1. a-InGaZnO4 cooled at a rate of 3 × 10¹² K/s, O atom (bonded to 2 In, 1 Ga and 1 Zn; to 1 In, 1 Ga and 1 Zn without the defect; 2.65 Å from the defect) at an O vacancy holding one H (charge -1; as H on metal; the missing O was bonded to 1 In, 1 Ga and 2 Zn; nearest metals Ga at 1.2 Å, Ga at 1.7 Å, Ga at 2.8 Å, Zn at 3.0 Å and In at 3.3 Å): r2SCAN (remark: such values missed their lab check; a learned potential made the glass; it may ionize in a larger cell; metals trap two of the electrons, and in HSE06 such forms are almost never as stable as charge +1) quadrupole coupling C_Q of ¹⁷O -2.89 MHz, field-gradient asymmetry η 0.78